First-principles data

(10-10)-oriented trigonal Ni2RuSi6 surface [P-3m1, #164], thickness t = 10.0 Å by GGA-PBEsol -> surface energy σ 1.59 J/m²
(001)-oriented rock salt lead selenide surface, thickness t = 6.1 Å by GGA-PBE (remark: doubtful: it includes the strain energy of another functional's geometry) -> surface energy σ 0.19 J/m²
Ti3WCN [Imm2] by GGA-PBE -> density of states within about 0.4 eV of the Fermi energy 0.511 states/eV per atom
trigonal Al4In4Sc3YN12 [P3m1, #156] by GGA-PBEsol -> cell volume per atom 11.0 Å3/atom
HfTeS2 [P21/m], neutral Te vacancy, 32-atom cell by r2SCAN+D3(BJ) (remark: doubtful: the average over energy may be far from the value at the Fermi level itself, and can even change the other way) -> density of states within about 0.4 eV of the Fermi energy 0.034 states/eV per atom
molybdenum disulfide, neutral molybdenum-on-sulfur antisite (Mo_S) in a sheet, 36-atom host supercell by GGA-PBE -> out-of-plane distance between the outermost atoms 3.536 Å, average outward breathing displacement of the defect's nearest neighbours 0.034 Å, largest host-atom relaxation distance 0.120 Å
monoclinic AlGaIn2N4 [Cm, #8] by GGA-PBEsol -> cell volume per atom 13.3 Å3/atom
Ti2Co3Al3 [R3m], (11-20) surface, 5.5 Å film by r²SCAN (remark: doubtful: it includes the strain energy of another functional's geometry) -> surface energy σ 1.42 J/m²